crystal	space group	system	functional	remark	result
zinc-blende ZnSe	F-43m	Sb on Se's site, charge -1, no free-carrier scattering, 1e20 defects/cm³	PBEsol (partly with r²SCAN force constants) + T-matrix and Boltzmann transport	the same calculation in r2SCAN missed its lab check on dopants that give free carriers; the defect's scattering is probably a little low; the change in the bonds probably reaches beyond the atoms calculated	lattice thermal conductivity at room temperature with defect scattering from force-constant changes only 16.6 W/m-K
dimerized Ge(100) slab (2×1 reconstruction, one terminal H per dimer atom)	-	band of the antisymmetric C-H stretch of CH3 bonded to C (2 modes per cell) at the reacting site after the step Ge-H* + Hf(NEtMe)4 → Ge-NEtMe* + HfH(NEtMe)3, 1.3 nm² cell	r²SCAN+rVV10	the product may have lower forms	mean harmonic wavenumber weighted by IR intensity 3100 cm^-1; anharmonic frequency (Morse estimate) 2971 cm^-1; ν̃_harm with H replaced by ²H 2296 cm^-1
an O vacancy near the interface of GeO2 on Ge(001)	-	0.9 Å into the amorphous GeO2 from interface 2, at a site bonded to 2 Ge	hybrid DFT (HSE06)	one site in one model; one charge is only metastable; this method missed its lab check; includes rebonding	ΔQ between the relaxed geometries of charge states 0 and -2 19.2 amu^½ Å
sublimation 1/2 Hf2(acac)2(OiPr)6(s) → HfC14H28O5(g)	-	molecular crystal, space group P-1, 1 formula unit per primitive cell, hypothetical packing copied from the Zr analogue	r²SCAN+rVV10//rev-vdW-DF2	the same calculation in rev-vdW-DF2 missed its lab check on differences between like compounds	sublimation energy excluding zero-point and thermal contributions 192.8 kJ/mol; Δ_subH at 298 K 189.0 kJ/mol
a-Y2O3	-	one N2 molecule, at one cell's lowest site, centred 1.04 Å from the nearest atom of the undisturbed glass, closest contact N to Y 2.46 Å	r²SCAN on r²SCAN+rVV10 geometries	not checked against measurements; a learned potential made the glass; bonds of the glass change	solution energy E_sol (gas-phase reference, negative = bound) 0.64 eV
elementary step SiH2Cl2* → SiH2Cl* + Cl* on CoSi(100) (Co/Si termination, PF3 precoverage 4.3 nm⁻²)	-	1.17 nm² cell	RPBE//rev-vdW-DF2	the barrier may be too low, as DFT didn't follow the whole path	E_a,rev (from separately adsorbed products) 1.29 eV; energy of the activated complex relative to the reactant in the gas phase 1.61 eV; E_TS(covered) − E_TS(clean), both relative to the gas phase 1.95 eV
interstitial In near the interface of amorphous SiO2 on amorphous InGaZnO4 (model 2)	-	3.7 Å into the amorphous SiO2 from interface 2, bonded to 4 O at charge +3, bonded to 1 O at charge +1	hybrid DFT (HSE06)	one site in one model; shallow levels aren't counted; includes a wider rearrangement of the stack	lowest-formation-energy charge state across the whole amorphous InGaZnO4 band gap 3 e
antiparallel-stacked CdBr2 bilayer (interlayer sliding, AbC AcB → AbC BaC)	-	sites lettered from the bottom, anions in capitals	optB86b-vdW	not checked against measurements	lattice constant a (taken from the isolated layer and kept fixed) 3.967 Å; electrostatic potential step change (top − bottom, in vacuum) -5.3 mV; 2D switchable OOP polarization (half the absolute change in dipole moment per area) 0.023 pC/m; monolayer 2D elastic constant C11 29.5 N/m; monolayer 2D elastic constant C12 9.6 N/m